r²SCAN molecular dynamics gives one impact of a neutral 25 eV Ar atom on hydroxylated m-HfO<sub>2</sub>(-111) (2.3 terminal + 2.3 bridging OH nm⁻²) after 4.6 nm⁻² OH → Cl exchanges (incident along the normal, on a line that passes 0.71 Å from Cl 1.5 Å above the top and 0.86 Å from Hf 0.8 Å below the top, slab at 0 K) (remark: one trajectory, not a mean) a greatest recoil energy of any of the slab's Cl atoms of 12.10 eV.

r²SCAN+rVV10//rev-vdW-DF2 predicts that the elementary step *SiH<sub>3</sub>N(CH<sub>3</sub>)<sub>2</sub> → *SiH<sub>2</sub>N(CH<sub>3</sub>)<sub>2</sub> + *H on Si-terminated C54-TiSi<sub>2</sub>(111) in the presence of 1.7 preadsorbed C<sub>6</sub>H<sub>6</sub> per nm² (1.82 nm² cell) (remark: the same calculation in rev-vdW-DF2 missed its lab check on clean surfaces' barriers; any barrier to entering the layer is left out) has an energy of the transition state relative to the gas-phase reactant of -0.98 eV.

ωB97X-D3(BJ) predicts that the YCl<sub>3</sub> + SiH<sub>2</sub>Cl<sub>2</sub> → YHCl<sub>2</sub> + SiHCl<sub>3</sub> ligand-exchange transition state in the gas phase (singlet path, step 1 of 2) has a magnitude of the imaginary frequency of 111 cm-1, a Y-Cl distance (additional bond between the two reactants) of 2.71 Å, a Y-Cl Mayer bond order (additional bond between the two reactants) of 0.41, a Y-Si distance (additional bond between the two reactants) of 3.01 Å, a Y-Si Mayer bond order (additional bond between the two reactants) of 0.15 and a total Hirshfeld charge on the first reactant's atoms of -0.03 e.

r2SCAN predicts that Ge on Ga's site next to Zn on Ga's site in wurtzite GaN in P63mc (charge 0, atom: N with 1 Ge at 1.85 Å, 2 Ga at 1.95 to 1.96 Å and 1 Zn at 2.07 Å, 1.8 Å from the defect) has a Bader charge of N (ground state) of -1.60 e and a change in the Bader charge of N (from the perfect crystal) of 0.01 e.

PBEsol on HSE06 geometries gives Tc on Si's site in α-quartz SiO2 in P3221 (charge -1, spin 2, about C2 symmetry, nucleus: Si with 4 O at 1.57 to 1.63 Å, 3.29 Å from the atom with the most spin, mean of 2 alike) (remark: the isotropic part lacks core polarization) an isotropic ²⁹Si hyperfine coupling a of -11.0 MHz and an axial ²⁹Si hyperfine coupling b (A∥ = a + 2b) of -0.76 MHz.

PBE0-D3(BJ)/SMD//B3LYP-D4 gives the aqueous cleavage of the Si-H bond of SiH3-H by water (helped by NH3) (3 further explicit waters, etchant at 1 mol/L, associative path) (remark: this method missed its lab check; in ωB97M-V/SMD it lies below a neighboring minimum, so is no barrier from that side) a Gibbs energy of the third transition state relative to the separated reactants (H transfer, 25 °C) of 67.5 kJ/mol.

DD-PBE0 on HSE06 geometries predicts that an oxygen monovacancy complexed with hafnium-site lanthanum (V<sub>O</sub>–La<sub>Hf</sub>) in HfZrO<sub>4</sub> (HZO) in Pc, No. 7 (polar orthorhombic phase, Hf and Zr in alternate (001) planes, charge +2, spin 1/2, on the O site with 2 Hf and 1 Zr at a mean 2.11 Å, about C1 symmetry, nucleus: La with 8 O at 2.28 to 3.24 Å, part of the defect, 4.7 Å from the atom with the most spin) (remark: the defect's images may have set the spin's place; the isotropic part lacks core polarization) has an isotropic ¹³⁹La hyperfine coupling a of 32.3 MHz and an axial ¹³⁹La hyperfine coupling b (A∥ = a + 2b) of 18.4 MHz.

HSE06 predicts that interstitial H near the interfaces of HfO<sub>2</sub> over SiO<sub>2</sub> on Si(001) (0.5 Å into the amorphous SiO2 from interface 4, the lower (001) face of Si against SiO2, bonded to 1 O at charge +1, bonded to 1 Si at charge -1) (remark: one site in one model; its rebonding leaves an atom further out short of a bond; its depth differs with its charge; this method missed its lab check) has an effective correlation energy U (charge 0) of -1.45 eV.

r2SCAN gives an O atom (bonded to 3 Ga; 3.16 Å from the defect) at interstitial H (charge +1; as a hydroxyl; nearest metals Ga at 2.3 Å, Ga at 2.4 Å, Ga at 2.7 Å, Ga at 2.7 Å and Ga at 3.0 Å) in amorphous-phase Ga<sub>2</sub>O<sub>3</sub> (remark: such values missed their lab check; a learned potential made the glass) a quadrupole coupling C_Q of ¹⁷O of 6.33 MHz and a field-gradient asymmetry η of 0.26.

PBEsol gives layered hexagonal GaN co-doped with 8.33 cat% Mg and 8.33 cat% Si, held flat (clamped to the wurtzite phase's (0001) plane at -2% biaxial strain, one quasi-random Ga40Mg4Si4N48 cell) (remark: not checked against measurements) an energy relative to the wurtzite film of 617.4 meV per formula unit.

r²SCAN on HSE06 geometries gives phosphorus on the indium site complexed with phosphorus-site carbon (P<sub>In</sub>–C<sub>P</sub>) in cubic indium(III) phosphide in F-43m, No. 216 (charge 0, spin 1/2, about Cs symmetry, nucleus: C with 1 P at 1.79 Å and 3 In at 2.32 to 2.35 Å, part of the defect, 3.82 Å from the atom with the most spin) (remark: in a test radical the isotropic part was over 25% off the all-electron value) an isotropic ¹³C hyperfine coupling a of 69.8 MHz and an axial ¹³C hyperfine coupling b (A∥ = a + 2b) of 4.72 MHz.

r2SCAN gives an O atom (bonded to 1 In and 3 Zn at 1.95 to 2.35 Å) in a-In–Ga–Zn–O with cation ratio In:Ga:Zn = 5:1:6 (defect-free, quenched sample 7) (remark: such values missed their lab check; a learned potential made the glass) a quadrupole coupling C_Q of ¹⁷O of 3.77 MHz and a field-gradient asymmetry η of 0.70.